| Crystal | Space group | System | Functional | Remark | Result |
|---|---|---|---|---|---|
| FeAl | Pm-3m | (110) surface, 6.0 Å film | DFT-PBE | - | net moment 0.83 μB/atom |
| AgSbS3 | C2/m | - | PBE+D3(BJ) | doubtful: it relaxed to a cell whose proportions differ from the given one's by over 8% | hole mass (harmonic mean over directions) 0.716 m_e |